Computed values

Holes in RbCaH3 (Pm-3m) was studied in r²SCAN+SOC, where its maximum PF/τ at 300 K equals 30 ×10¹⁰ W/(m K² s), its maximum PF/τ at 600 K equals 37 ×10¹⁰ W/(m K² s) and its maximum PF/τ at 900 K equals 34 ×10¹⁰ W/(m K² s).